Computed values

According to HSE06, a neutral vacancy on the Sr sublattice (VSr) in monoclinic SrAsH in P21/m (48-atom supercell, elemental reference states) (remark: doubtful: it includes the strain energy of another functional's geometry) has an energy of formation of 5.50 eV.
At the PET-OMAD-S (machine-learned potential) level, a neutral Pd-on-As antisite in BaLaPd2As2 in P-3m1 (24-atom cell, from the pure elements) shows an energy of formation of 1.75 eV.
At the r2SCAN level, a neutral W antisite on the Cu site (WCu) (site 1 of 2) in tetragonal WPd5Cu4 in P4/mmm (40-atom supercell, elemental reference states) shows an energy of formation of 0.90 eV.
At the HSE06 level, a neutral vacancy on the vanadium sublattice (v_V) in rhombohedral Ti3VWC5 in R3m (40-atom supercell, elemental reference states) (remark: doubtful: it includes the strain energy of another functional's geometry) shows an energy of formation of 5.01 eV.
At the r2SCAN level, a neutral vacancy on the P sublattice (VP) in orthorhombic HfNiP in Pnma (24-atom supercell, elemental reference states) shows an energy of formation of 3.48 eV.
At the BEEF-vdW level, a neutral Mo antisite on the W site (MoW) in cubic NbWMo2 in Fm-3m (32-atom supercell, elemental reference states) (remark: doubtful: it includes the strain energy of another functional's geometry) shows an energy of formation of 0.07 eV.
According to PET-OMAD-S (machine-learned potential), a neutral I interstitial (I_i) in monoclinic Tl3In2I5 in C2/m (30-atom supercell, elemental reference states) has an energy of formation of -0.10 eV.
According to HSE06, a neutral S vacancy (site 2 of 2) in MgHgS2 in Pmc21 (32-atom cell, from the pure elements) (remark: doubtful: it includes the strain energy of another functional's geometry) has an energy of formation of 2.41 eV.
At the LDA level, a neutral vacancy on the Ga sublattice (VGa) (site 4 of 4) in trigonal Ga9NAs8 in P31m (36-atom supercell, elemental reference states) (remark: doubtful: it includes the strain energy of another functional's geometry) shows an energy of formation of 2.90 eV.
At the LDA level, a neutral Li interstitial (Li_i) in orthorhombic ordered Rb0.5Li0.5Br in Immm (40-atom supercell, elemental reference states) (remark: doubtful: it includes the strain energy of another functional's geometry) shows an energy of formation of 0.59 eV.
According to r2SCAN, a neutral vacancy on the Pt sublattice (VPt) (4-fold site) in orthorhombic La3Pt4Ge2Si2 in Immm (33-atom supercell, elemental reference states) has an energy of formation of 1.96 eV.
At the PBEsol+D3(BJ) level, a neutral Cd interstitial (Cd_i) in rhombohedral Cd7Se6Te in R3m (42-atom supercell, elemental reference states) (remark: doubtful: it includes the strain energy of another functional's geometry) shows an energy of formation of 1.44 eV.
According to vdW-DF-cx, a neutral Si antisite on the Ge site (SiGe) in tetragonal ordered Sn0.125Ge0.25Si0.625 in I-42m (32-atom supercell, elemental reference states) (remark: doubtful: it includes the strain energy of another functional's geometry) has an energy of formation of -0.05 eV.
At the SOGGA level, a neutral O interstitial in CoPt2Ni2 in R3m (35-atom cell, from the pure elements) (remark: doubtful: it includes the strain energy of another functional's geometry) shows an energy of formation of 3.14 eV.
According to SevenNet-l3i5 (machine-learned potential), a neutral vacancy on the Ni sublattice (VNi) (site 1 of 5) in monoclinic Ni7Sn8 in P2/m (30-atom supercell, Ni-rich conditions) has an energy of formation of 0.33 eV.
According to PET-OMAD-S (machine-learned potential), a neutral vacancy on the Nb sublattice (VNb) (site 3 of 3) in hexagonal Nb3CN2 in P-6m2 (48-atom supercell, elemental reference states) has an energy of formation of 4.84 eV.